aqueous [Hg(NH2OH)(OH)(H2O)2]⁺, distorted seesaw, singlet, ligand bound by 1 amine N, protonated at O on N; ligand, in any protonation state: hydroxylamine
functional: B3LYP-D4/C-PCM with no outer waters
Hg–N(amine) bond length: 2.127 Å
Hg–OH distance: 2.009 Å
d$_{min}$(Hg–OH2): 2.701 Å
length of the longest mercury–water bond: 2.717 Å